Computed values

Q: What does HSE06 on r²SCAN geometries give for an O atom (bonded to 3 In and 1 Ga at 1.84 to 2.35 Å) in reduced-density amorphous InGaZnO4 (ρ = 5.53 g cm⁻³) (undefected host, quenched structure no. 3) (remark: such values missed their lab check; a learned potential made the glass)?
A: The quadrupole coupling C_Q of ¹⁷O is -3.61 MHz.